GeSb2S2Te2 (Cm), at 0.5 GPa by HSE (remark: doubtful: the gap is so narrow that the bands may be crossed or inverted) => calculated energy gap 0.1 eV